Computed values

Calculations on Zn4In4PO9 [#8] (distant dopant pair) with mBEEF yield a net spin moment of the cell of 2 μB and a largest spin moment on one atom of 0.349 μB.
Calculations on a neutral vacant Cl site (site 4 of 5) in Li4CuCl5 [#160] (calculated in a cell of 40 atoms) with PBEsol yield a calculated gap between filled and empty levels of 0.490 eV.
With PBEsol, we obtain for MgTiAuAg [F-43m] an elastic constant C44 of 76.62 GPa, a Poisson's ratio (Hill average) of 0.339, a longitudinal speed of sound in a polycrystal of 4.338 km/s, a transverse speed of sound in a polycrystal of 2.143 km/s and an elastic Debye temperature of 279.5 K.
Calculations on Cs3RbPb4Br12 [#229] with HSE06 yield a hole mass (harmonic mean over directions) of 0.173 m_e.
With HISS, we obtain for HCoOCl(11-20) [#186] (4.9 Å thick) (remark: doubtful: it includes the strain energy of another functional's geometry) a surface energy of 0.35 J/m2.
With HSE12s, we obtain for ZrTaCoSi2(100) [#119] (7.5 Å thick) (remark: doubtful: it includes the strain energy of another functional's geometry) a surface energy of 2.32 J/m2.
With PBEsol, we obtain for a film, in (001) orientation, of Pt2SnBi (~15 Å slab cut parallel to {10-10} of the hexagonal parent structure, with Sb occupying the outermost Bi sites) a work function of 4.78 eV.
With PET-MAD-S 1.6+D3(BJ) (machine-learned potential), we obtain for K3RbCl8F4 [#139] a volume of 24.5 Å³/atom.
With PBEsol, we obtain for Sc2Rh6B(111) [#225] (13.7 Å thick) a surface energy of 2.42 J/m2.
Calculations on La4Te2SeS [#10] with LDA yield a density of states within about 0.4 eV of the Fermi level of 0.570 states/eV per atom.
With BEEF-vdW, we obtain for Se incorporated on the P sublattice in In3N2P [#9] (1 out of 6) (remark: doubtful: it includes the strain energy of another functional's geometry) a substitution energy of -0.39 eV.
With r2SCAN, we obtain for the (010) surface of Ge9C [Cm] (5.8 Å film) a mean distance to the nearest neighbour of 2.270 Å, a distance between the film's outermost nuclei of 4.825 Å and a shortest distance between two atoms of 1.878 Å.
Calculations on Sn incorporated on the Ge sublattice in ZnGePAs [#24] (1 out of 8) with r²SCAN+D3(BJ) yield a substitution energy of 0.10 eV.
Calculations on a neutral Te vacancy (site 4 of 6) in BiSb2GaTe6 [Cm] (30-atom cell, from the pure elements) with r²SCAN+rVV10 (remark: doubtful: it includes the strain energy of another functional's geometry) yield a formation energy of 1.26 eV.
Calculations on Mn substituting for Si in C40 CrSi2 [P6222] (1 in 18) with r²SCAN+rVV10 yield a calculated widest gap near the Fermi level of 0.254 eV and a calculated gap between filled and empty levels of 0.000 eV. As measured, undoped CrSi2 (P6222) has a band gap of 0.3 eV (approximate value).
Calculations on MgCd2Hg2Te5(010) [#44] (6.9 Å thick) with HSE06 yield a surface energy of 0.23 J/m2.
Calculations on an ultrathin sheet of zirconium(II) iodide (ZrI2) with HSE06 yield a calculated widest gap near the Fermi level of 0.866 eV and a calculated gap between filled and empty levels of 0.866 eV.
With PBEsol, we obtain for a neutral Co-on-Pd antisite in Co2Pd [P-62m] (36-atom cell) a density of states within about 0.4 eV of the Fermi level of 0.937 states/eV per atom, a spin polarisation near the Fermi level of -68.98 %, a net spin moment of the cell of 48.07 μB and a largest spin moment on one atom of 1.851 μB.
Calculations on a (110) film of La2AgCu (about 8 Å thick) with PBEsol yield a work function of 3.01 eV.
With r2SCAN, we obtain for a film, in (11-20) orientation, of SrCaRhGa (≈11-Å-thick layer with the outermost Ga substituted by In, indices in the ordered crystal's lattice basis) a work function of 3.19 eV.
With r²SCAN+D4, we obtain for N incorporated on the O sublattice (3-fold site) in Sr2InSbO6 [#12] (1 out of 18) a net spin moment of the cell of 1 μB and a largest spin moment on one atom of 0.715 μB.
With r2SCAN, we obtain for Co3Ga2Ge2 [#71] a volume of 12.9 Å³/atom.
Calculations on Hf2Ta2NbC5 [#139] with PBEsol yield an elastic constant C33 of 685.4 GPa, an elastic constant C44 of 184.7 GPa, a Poisson's ratio (Hill average) of 0.207, a longitudinal speed of sound in a polycrystal of 6.831 km/s, a transverse speed of sound in a polycrystal of 4.150 km/s and an elastic Debye temperature of 606.4 K.
With PET-MAD-S 1.6 (machine-learned potential), we obtain for a neutral In-on-Sb antisite in In3GaAs3Sb [#160] (32 atoms per supercell, pure elements as reference) a formation energy of 1.76 eV.
With vdW-DF-cx, we obtain for Br incorporated on the S sublattice (site 2 of 3) in PtTa2S6 [#12] (1 out of 18) (remark: doubtful: it includes the strain energy of another functional's geometry) a substitution energy of 0.48 eV.
With HSE03, we obtain for SrAl(11-20) [#166] (4.5 Å thick) a density of states within about 0.2 eV of the Fermi level of 0.992 states/eV per atom.
Calculations on the (010) surface of BeGeN2 [Pna21] (11.8 Å film) with HSE06 yield an electron affinity of 2.83 eV.
Calculations on the (11-20) surface of La2BiTe [R-3m] (4.6 Å film) with r2SCAN yield a density of states within about 0.2 eV of the Fermi level of 0.758 states/eV per atom.
With r²SCAN+SOC, we obtain for a neutral P-on-As antisite in Ta5As2P3 [#187] (calculated in a cell of 30 atoms) a density of states within about 0.4 eV of the Fermi level of 0.153 states/eV per atom.
Calculations on a neutral O self-interstitial in LiAlPb2O6 [#146] (40 atoms per supercell, pure elements as reference) with LDA (remark: doubtful: it includes the strain energy of another functional's geometry) yield a formation energy of 0.95 eV.
With PBEsol, we obtain for a film, in (110) orientation, of nickel monoselenide (NiSe) (thickness: approx. 9 Å) a lattice constant a of 3.558 Å, a lattice constant b of 9.090 Å, a mean distance to the nearest neighbour of 2.219 Å and a height between the outermost atoms of 8.359 Å.
With HISS, we obtain for Li substituting for Ga (5-fold site) in SrIn4Ga3 [P4/mmm] (1 in 12) a density of states within about 0.4 eV of the Fermi level of 0.260 states/eV per atom.